monoclinic AsSSe2Tl3 [Cm] (under uniaxial strain of +1.6% in the [001] direction) was studied in PBE, where its hole mass (harmonic mean over directions) equals 0.474 m_e, its energy relative to the unstrained cell equals 0.399 meV/atom and its uniaxial stress, positive in tension equals 0.256 GPa.
A free-standing 2D crystal of indium iodide InI (+1% in-plane uniaxial strain perpendicular to the shortest lattice vector, other dimensions fixed) was studied in GLLB-SC (remark: doubtful), where its hole mass (harmonic mean over directions) equals 0.435 m_e.
Within LDA, monoclinic In4SSe3 [Pm] (remark: doubtful: the gap is so narrow that the bands may be inverted) is found to have a hole mass (harmonic mean over directions) of 0.091 m_e.
Within PBE, trigonal indium aluminum gallium nitride In3AlGa2N6 [P31m] (+3% strain along the [0001] axis, no transverse cell relaxation) is found to have a hole mass (harmonic mean over directions) of 0.211 m_e.
Within PBE+D3(BJ), hexagonal BGaNP [P-6m2] is found to have a hole mass (harmonic mean over directions) of 0.242 m_e.
Experiment gives BiSbTe3 (R-3m) a hole mass of 0.14 m_e (single crystal, cyclotron mass, p-type metallic sample, Shubnikov-de Haas oscillations). orthorhombic BiSbTe3 [Pmc21] was studied in PBE+D3(BJ), where its hole mass (harmonic mean over directions) equals 0.147 m_e.
Within TPSS, clinoenstatite-type GeMgO3 (P = 6 GPa) is found to have a hole mass (harmonic mean over directions) of 1.984 m_e.
rhombohedral GeMg2O6Ti [R3] (under biaxial strain of +1.5% in the (0001) plane, other dimensions fixed) was studied in PBEsol (remark: doubtful), where its hole mass (harmonic mean over directions) equals 1.808 m_e.
SnSi11 [R3] was studied in LDA (remark: doubtful: the gap is so narrow that the bands may be inverted), where its hole mass (harmonic mean over directions) equals 0.248 m_e.
Within PBEsol, monoclinic GeO8Si2Zr [C2] (-1.5% isotropic strain within the (100) plane) (remark: doubtful) is found to have a hole mass (harmonic mean over directions) of 3.142 m_e.
SrPbHf2O6 [I-42m] was studied in PBE (remark: doubtful), where its hole mass (harmonic mean over directions) equals 1.475 m_e.
orthorhombic GeO8Zr3 [Pmmm] (under uniaxial strain of +2% in the [010] direction) was studied in PBE, where its hole mass (harmonic mean over directions) equals 2.209 m_e, its energy relative to the unstrained cell equals 4.502 meV/atom and its uniaxial stress, positive in tension equals 6.085 GPa.
InGa3O6 [R3] (+3% biaxial strain in the (0001) plane) was studied in WC, where its hole mass (harmonic mean over directions) equals 1.832 m_e.
A sheet of In4SSe5 was studied in PBEsol (remark: doubtful), where its hole mass (harmonic mean over directions) equals 0.337 m_e.
Within WC, K3TaO8 [I-42m] (+1.5% biaxial strain in the (001) plane, other dimensions held) is found to have a hole mass (harmonic mean over directions) of 3.917 m_e.
Within LAK, tetragonal barium calcium zirconium oxide BaCaZr2O6 [P4/mmm] (with the lattice vectors of BaSrZr2O6) (remark: doubtful) is found to have a hole mass (harmonic mean over directions) of 1.362 m_e.
SnGeHf2O8 [Cmm2] was studied in PBE, where its hole mass (harmonic mean over directions) equals 1.897 m_e.
Within LDA, hexagonal tungsten molybdenum sulfide WMo3S8 [P-6m2] is found to have a hole mass (harmonic mean over directions) of 0.754 m_e.
Within r2SCAN, orthorhombic barium strontium hafnium oxide Ba2SrHf3O9 [Cmmm] (remark: doubtful) is found to have a hole mass (harmonic mean over directions) of 1.269 m_e.
Within optB88-vdW, HfSiO4 [I41/amd] (+3.6% uniaxial strain along [100]) is found to have a hole mass (harmonic mean over directions) of 2.241 m_e.
rhombohedral magnesium zinc selenide MgZnSe2 [R3m] was studied in PBE+D4, where its hole mass (harmonic mean over directions) equals 0.305 m_e, its shear modulus (Hill average) equals 19.02 GPa, its Young's modulus (Hill average) equals 51.01 GPa, its elastic constant C11 equals 84.27 GPa and its elastic constant C12 equals 40.13 GPa.
Within LDA, tetragonal Al4AsP3 [I-42m] is found to have a hole mass (harmonic mean over directions) of 0.307 m_e, a shear modulus (Hill average) of 47.64 GPa, a Young's modulus (Hill average) of 120.4 GPa, an elastic constant C11 of 128.2 GPa and an elastic constant C12 of 63.38 GPa.
hexagonal MoSSe [P-6m2] (under uniaxial strain of -1.5% in the [11-20] direction) was studied in optB88-vdW, where its hole mass (harmonic mean over directions) equals 0.821 m_e.
vacancy-ordered double perovskite Cl6Rb2Te [Fm-3m] (-3.6% isotropic strain within the (001) plane) was studied in AM05, where its hole mass (harmonic mean over directions) equals 1.659 m_e, its energy relative to the unstrained cell equals 4.798 meV/atom and its mean in-plane stress, positive in tension equals -0.750 GPa.